the gas-phase dissociative ionization e⁻ + BFBr → BBr⁺ + F + 2 e⁻ / B2GP-PLYP-D3(BJ)//ωB97X-D3(BJ) (remark: not checked against measurements) / thermochemical threshold E_th(0 K): 15.05 eV
gas-phase dissociative ionization e⁻ + InMe2(OtBu) → InMe2⁺ + OtBu + 2 e⁻ / PBE0-D3(BJ)//ωB97X-D3(BJ) (remark: not checked against measurements) / thermochemical threshold E_th(0 K): 9.09 eV